Simulation summary

formula  space group  case  method  result
AsFeNa  -  (100) film, about 8 Å thick (on the ordered crystal's own axes), with Sn for the outermost As  PBE  density of states within about 0.2 eV of the Fermi level 0.882 states/eV per atom; spin polarisation near the Fermi level -23.23 %; largest spin moment on one atom 2.159 μB
In$_2$Zn  I4/mcm  (101) slab, 10.8 Å film  PBE  density of states within about 0.2 eV of the Fermi level 0.510 states/eV per atom